Computed values

near-interfacial H_i defect in the a-HfO2/single-layer MoS2 heterostructure, on the a-HfO2 side, 5.9 Å from interface 2, bonds: 1 O at charge +1, 2 Hf at charge -1 by HISS (remark: one site in one model; one charge is only metastable; not converged with the cell's size; the same calculation in HSE06 missed its lab check) -> transition level above valence band of monolayer MoS2 (+1/-1) 3.45 eV